{"formula": "Mo4Se3Te5", "sg": "Pm", "case": "+1% biaxial strain in the (001) plane", "xc": "PBE+D3(BJ)", "longest distance from Te to its first shell of neighbours [Å]": 2.815, "strain normal to the (001) plane [%]": -1.178}
{"formula": "ordered TiSi0.5Ge0.5", "sg": "#47", "case": "under biaxial strain of +3% in the (001) plane", "xc": "GGA-PBEsol", "volume [Å³ per atom]": 15.1}
{"formula": "NaInW2O8", "sg": "P2", "xc": "GGA-PBEsol", "mean distance from the Na site to its 6 nearest neighbours [Å]": 2.316}
{"formula": "TiWCu2", "sg": "#25", "xc": "r²SCAN", "density of states within about 0.2 eV of the Fermi level [states/eV per atom]": 0.751, "mean Fermi velocity [10⁵ m/s]": 3.977}